{"compound": "SnZn4La5", "space_group": "P4/mmm, #123", "method": "r²SCAN", "formation energy from the elements [eV per atom]": -0.4}